Computed values

Compound	Symmetry	Case	Theory	Remark	Result
As2 Mg2 Na1	No. 166	-	LDA	-	density of states within about 0.2 eV of the Fermi level 0.326 states/eV per atom
Ag1 Au4 In1	No. 146	-1% biaxial strain in the (0001) plane	GGA-PBEsol	-	density of states within about 0.2 eV of the Fermi level 0.291 states/eV per atom; mean in-plane stress, positive in tension -2.255 GPa
niobium(IV) oxide (NbO2)	No. 166	-	LDA	-	density of states within about 0.2 eV of the Fermi level 0.840 states/eV per atom; mean Fermi velocity 2.713 10⁵ m/s
Ge1 Ru1 Sc1	No. 189	-3.6% biaxial strain in the (0001) plane, other dimensions held	GGA-PBE	-	density of states within about 0.2 eV of the Fermi level 0.334 states/eV per atom
Ag1 Au1 Ca2 P2	No. 187	on the lattice of Sr2AgAuP2	LDA	doubtful	density of states within about 0.2 eV of the Fermi level 0.072 states/eV per atom
N2 Sc1 Ti1	No. 123	at 15 GPa	r²SCAN	-	density of states within about 0.2 eV of the Fermi level 0.266 states/eV per atom; mean Fermi velocity 6.991 10⁵ m/s
Ba1 Ni2 P2	No. 139	+1% biaxial strain in the (001) plane	r²SCAN	-	density of states within about 0.2 eV of the Fermi level 0.684 states/eV per atom
beta-indium sesquiselenide	-	+1.5% biaxial strain in the (0001) plane	PBE+D3(BJ)	doubtful	density of states within about 0.2 eV of the Fermi level 0.113 states/eV per atom